Formula  Case  Theory  Nearest-neighbour Ni-Ni distance of the antisite atom [Å]  Ni antisite to nearest Al separation [Å]  q_Bader(Ni antisite) [e]  Hirshfeld atomic magnetic moment of the Ni antisite atom [Bohr magnetons]  Volume of the Voronoi polyhedron around the Ni antisite atom [Å3]
Ni-for-Al substitution at the Σ5 (210)[001] symmetric tilt grain boundary in NiAl of CsCl type  one antisite atom per 0.73 nm², most stable site  DFT (r2SCAN)  2.53  2.61  -0.62  0.00  13.3